Calculated properties

When HfPt6Sn [Fm-3m, #225] is calculated with PBE, the formation enthalpy is -0.69 eV/atom.
When LuGeSe3 [R-3, #148] is calculated with r2SCAN+rVV10, the formation enthalpy is -1.17 eV/atom.
We ran PBE+U on LiCoF4 [Pnc2, #30] and found that its formation enthalpy is -2.52 eV/atom.
We ran HSE06 on chalcopyrite AgFeSe2 [I-42d, #122] and found that its formation enthalpy is -0.41 eV/atom.
When EuB2O4 [Fdd2] is calculated with r²SCAN, the formation enthalpy is -2.85 eV/atom.
We ran r2SCAN+D4 on NbTeI3 [P2/c, #13] and found that its formation enthalpy is -0.56 eV/atom.
We ran r2SCANh on LiMgP7 [P213] and found that its formation enthalpy is -0.33 eV/atom.
We ran r²SCAN on Li2ZnO2 [P-4m2, #115] and found that its formation enthalpy is -1.77 eV/atom.
We ran r²SCAN on NaSiBS4 [I-4, #82] and found that its formation enthalpy is -0.82 eV/atom.
We ran r²SCAN on Ru3Sn [Pm-3n, #223] and found that its formation enthalpy is 0.38 eV/atom.
We ran r²SCAN on LiB4CN3 [Cmcm, #63] and found that its formation enthalpy is -1.00 eV/atom.
When BaSrPdTeO6 [I-4, #82] is calculated with r²SCAN, the formation enthalpy is -1.91 eV/atom.